{"formula": "monoclinic ZrS3 (zirconium trisulphide)", "sg": "P21/m, no. 11", "case": "+1.5% axial strain in the [100] direction", "xc": "rev-vdW-DF2", "atomic volume [A^3/atom]": 21.0}
{"formula": "rhombohedral MgSnSe2", "sg": "R-3m, no. 166", "xc": "PET-OMat-S (machine-learned potential)", "atomic volume [A^3/atom]": 24.6}
{"formula": "PbSn4Se5", "sg": "R-3m", "xc": "DFT (PBEsol)", "atomic volume [A^3/atom]": 26.7}
{"formula": "Y2PtN2", "sg": "I4/mmm", "xc": "r2SCAN meta-GGA", "atomic volume [A^3/atom]": 15.0}